Calculated properties

Task: estimate the DFT-PBEsol result for the (20-21) facet of β-diniobium nitride (space group P-31m).
Answer: specific surface energy 2.93 J/m2

Q: What does DFT-HSE06 give for BiSb3S6 (space group P21/m)?
A: The computed E_g (direct) is 1.51 eV.